Simulation summary

At the DFT (r2SCAN) level, CaCo$_{12}$B$_6$ (R$\bar{3}$m, rhombohedral) (no spin) shows a density of 7.37 g/cm³, a cohesive energy of 5.17 eV/atom and a states at Fermi level of 1.213 per eV per atom.
According to DFT (r2SCAN), ZnSnF$_6$ (R$\bar{3}$, rhombohedral) has a calculated band gap of 4.65 eV.